DFT results

r2SCAN+rVV10 with HSE06 band edges predicts that a P42/mnm titanium dioxide (101)/Pnma lanthanum gallate (110) junction has a valence offset (film less substrate) of 0.730 eV and a conduction offset (film less substrate) of -1.40 eV.
r2SCAN with hybrid band edges predicts that an a-Y0.6Al0.4O1.09N0.27 gate dielectric on 4H-SiC (remark: a learned potential made the glass; this method failed a lab check: barrier for electrons) has an electron barrier of 0.267 eV.
DFT-r2SCAN predicts that Nb3 P2 Sn1 (#187) has an energy of formation of -0.73 eV/atom.
r2SCAN+rVV10 gives a P4/nmm strontium hydride chloride (001)/Pm-3m barium stannate (110) junction, fit 3 a work of separation of 0.628 J/m², a shortest distance across of 2.60 Å and an interface dipole of 0.944 eV.
r2SCAN+rVV10 gives a Fm-3m gold (100)/Pm-3m potassium zinc fluoride (100) junction (remark: this method failed a lab check: work of separation) a work of separation of 0.723 J/m².
r2SCAN+rVV10 predicts that a Fm-3m copper (111)/Pm-3m scandium trialuminide (111) junction has a work of separation of 3.04 J/m², a shortest distance across of 2.39 Å and a contact potential of 0.573 eV.
r2SCAN+rVV10 predicts that P63mc CdBr2(0001) [4H polytype] on Immm CsS(101), fit 2 has a work of separation of 0.146 J/m², a shortest distance across of 3.58 Å and an interface dipole of 1.09 eV.
DD-r2SCANH predicts that MgS (F-43m) has an excess of the least direct gap over the band gap by DD-r2SCANH of 0.00 eV.
r2SCAN+rVV10 gives a Fm-3m iridium (111)/P21/c molybdenum dioxide (10-1) junction, fit 2 a work of separation of 2.49 J/m², a shortest distance across of 2.00 Å and a contact potential of 0.750 eV.
r2SCAN+rVV10 gives a P42/mnm CoGa3 (001)/F-43m zinc telluride (100) junction (remark: this method failed a lab check: work of separation) a work of separation of 1.71 J/m².
r2SCAN+rVV10 gives C2/m Ga2O3(100) on F-43m GaAs(110) a work of separation of 0.336 J/m², a shortest distance across of 3.00 Å and an interface dipole of 0.521 eV.
r2SCAN+rVV10 predicts that a P63/mmc molybdenum disulfide (0001)/Pnma lanthanum gallate (110) junction has a work of separation of 0.378 J/m², a shortest distance across of 3.06 Å and an interface dipole of 0.0972 eV.
r2SCAN+rVV10 gives Fm-3m Na2O(111) on R-3m Th3N4(0001), fit 2 a work of separation of 0.545 J/m², a shortest distance across of 2.16 Å and an interface dipole of -1.57 eV.
DFT-r2SCAN predicts that Co2 O1 Ti4 (#227) has a mass that the first step takes up as Mg of 2.5 %.
r2SCAN+rVV10 predicts that Ir(111) on CaF2(110) (fluorite structure) has a spacing of 2.27 Å.
DFT-r2SCAN gives Si8 Ti19 (#65) a volume of 15.8 Å³/atom.
DFT-r2SCAN gives TaWC2 (P-6m2) (remark: the crystal is unstable) an energy given off on taking up solid Ni of 1.95 eV per Ni atom.
r2SCAN+rVV10 gives P63mc ZnS(10-10) [4H polytype] on Pnma BiCuS2(001) a work of separation of 0.602 J/m², a shortest distance across of 2.29 Å and an interface dipole of 0.219 eV.
derived from HSE06 and from an estimate of the branch point (r2SCAN+rVV10) predicts that Cd1 F1 Sb1 Sr1 (#129) has a shifted height of the branch point above the valence-band top of -0.29 eV.
BEEF-vdW against the same mixture relaxed again gives Cu1 Sn2 Zr6 (#189) (compare: mixture) an energy in BEEF-vdW above the mixture of its competing phases of 29 meV per atom.
r2SCAN+rVV10 with HSE06 band edges gives a F-43m gallium arsenide (100)/I-42d zinc germanium arsenide (100) junction, fit 2 a valence offset (film less substrate) of -0.0897 eV and a conduction offset (film less substrate) of 0.195 eV.
r2SCAN+rVV10 with HSE06 band edges predicts that a Fm-3m strontium fluoride (110)/Pnma calcium orthogermanate (100) junction, fit 2 has a valence offset (film less substrate) of -3.03 eV and a conduction offset (film less substrate) of 0.589 eV.
r2SCAN+rVV10 with HSE06 band edges predicts that a Pnma tin selenide (100)/F-43m indium phosphide (110) junction has a valence offset (film less substrate) of 0.313 eV and a conduction offset (film less substrate) of -0.0862 eV.
r2SCAN+rVV10 predicts that a P-3m1 magnesium iodide (0001)/Pmmn chromium sulfide bromide (001) junction has a work of separation of 0.188 J/m², a shortest distance across of 3.84 Å and an interface dipole of -0.0379 eV.
r2SCAN+rVV10 gives a F-43m cadmium telluride (111)B/Imm2 SrSi6N8 (010) junction, fit 2 a work of separation of 0.785 J/m², a shortest distance across of 2.22 Å and an interface dipole of 0.365 eV.
r2SCAN+rVV10 predicts that a Fm-3m calcium sulfide (100)/P4/nmm praseodymium oxychloride (001) junction has a work of separation of 0.721 J/m², a shortest distance across of 2.72 Å and an interface dipole of -0.562 eV.
r2SCAN+rVV10 predicts that a R-3c indium fluoride (01-12)/R-3 zinc hexafluorostannate (01-12) junction has a work of separation of 1.25 J/m², a shortest distance across of 1.96 Å and an interface dipole of -1.65 eV.
r2SCAN+rVV10 gives a Pm-3m SrMg (100)/Fm-3m sodium bromide (100) junction (remark: this method failed a lab check: work of separation) a work of separation of 0.458 J/m².
r2SCAN+rVV10 predicts that a Pm-3m MgAu (100)/Fm-3m zirconium nitride (100) junction has a work of separation of 2.16 J/m², a shortest distance across of 2.16 Å and a contact potential of 1.35 eV.
r2SCAN+rVV10 gives 2L-ThS3 (remark: this method failed a lab check: work of separation) a work of separation of 0.279 J/m².
r2SCAN+rVV10 with HSE06 band edges predicts that P3221 SiO2(01-11) on P3121 BeF2(10-10) has a valence offset (film less substrate) of 2.56 eV and a conduction offset (film less substrate) of -0.644 eV.
r2SCAN+rVV10 gives Pnma CaZrO3(100) on P-4m2 Ga2AsP(112) [zincblende (110)] a work of separation of 1.39 J/m², a shortest distance across of 1.90 Å and an interface dipole of -1.14 eV.